GGA-PBEsol predicts that the (11-20) face of AlCu3Ni (R3m) (5.2 Å film) has a work function φ of 4.32 eV.